Computed values

crystal	space group	functional	inverse screening length [Å⁻¹]
Ba₆Sc₂Al₄O₁₅	P2/c	a fit to the RPA's screening (on r²SCAN's bands)	1.37
CdZn4Te5	I-4	a fit to the RPA's screening (on r²SCAN's bands)	1.16